Co–Ta pair (neutral atoms, isolated), unrestricted formalism, lowest electronic state obtained / scalar-relativistic MP2 (remark: unlike r2SCAN's) / net number of unpaired spins (1.2 Å apart): 2 / net number of unpaired spins (1.4 Å apart): 0.00 / net number of unpaired spins (1.5 Å apart): 0.00
Na–Sn pair (neutral atoms, isolated), unrestricted formalism, lowest electronic state obtained / scalar-relativistic r2SCAN (remark: the basis may hold a barely bound electron too tightly) / net number of unpaired spins (0.2 Å apart): 1
Ar–Cd pair (neutral atoms, isolated), unrestricted formalism, lowest electronic state obtained / scalar-relativistic ωB97M-V (remark: the basis may hold a barely bound electron too tightly; unlike r2SCAN's) / net number of unpaired spins (0.45 Å apart): 2
an isolated pair of neutral K and Cd atoms, lowest electronic state found, spin-unrestricted / scalar-relativistic r2SCAN (remark: spin-contaminated, so the true ground state's may differ) / net number of unpaired spins (0.6 Å apart): 1
Ar–Sc pair (neutral atoms, isolated), unrestricted formalism, lowest electronic state obtained / scalar-relativistic r2SCAN / net number of unpaired spins (0.6 Å apart): 3 / net number of unpaired spins (0.7 Å apart): 3 / net number of unpaired spins (0.8 Å apart): 5 / net number of unpaired spins (0.9 Å apart): 5 / net number of unpaired spins (1 Å apart): 5 / net number of unpaired spins (1.1 Å apart): 3
an isolated pair of neutral Be and Fe atoms, lowest electronic state found, spin-unrestricted / scalar-relativistic ωB97M-V (remark: unlike r2SCAN's) / net number of unpaired spins (1.6 Å apart): 4
Cl–Ga pair (neutral atoms, isolated), unrestricted formalism, lowest electronic state obtained / scalar-relativistic Hartree-Fock (remark: unlike r2SCAN's) / net number of unpaired spins (0.25 Å apart): 2 / net number of unpaired spins (0.35 Å apart): 2
an isolated pair of neutral Au and Hg atoms, lowest electronic state found, spin-unrestricted / scalar-relativistic r2SCAN / net number of unpaired spins (0.5 Å apart): 1 / net number of unpaired spins (0.6 Å apart): 1 / net number of unpaired spins (0.7 Å apart): 1 / net number of unpaired spins (0.8 Å apart): 1 / net number of unpaired spins (0.9 Å apart): 1 / net number of unpaired spins (1 Å apart): 1
Ar–Sb pair (neutral atoms, isolated), unrestricted formalism, lowest electronic state obtained / scalar-relativistic Hartree-Fock (remark: unlike r2SCAN's) / net number of unpaired spins (0.45 Å apart): 3 / net number of unpaired spins (2.4 Å apart): 3
Ga–Re pair (neutral atoms, isolated), unrestricted formalism, lowest electronic state obtained / scalar-relativistic MP2 (remark: unlike r2SCAN's) / net number of unpaired spins (1.2 Å apart): 0.00
an isolated pair of neutral Co and Ru atoms, lowest electronic state found, spin-unrestricted / scalar-relativistic CCSD(T) (remark: less sure, as one determinant describes the pair poorly; unlike r2SCAN's) / net number of unpaired spins (0.9 Å apart): 1
S–Pd pair (neutral atoms, isolated), unrestricted formalism, lowest electronic state obtained / scalar-relativistic r2SCAN / net number of unpaired spins (0.25 Å apart): 2 / net number of unpaired spins (0.35 Å apart): 0.00 / net number of unpaired spins (0.4 Å apart): 0.00 / net number of unpaired spins (0.45 Å apart): 0.00 / net number of unpaired spins (0.5 Å apart): 0.00 / net number of unpaired spins (0.6 Å apart): 0.00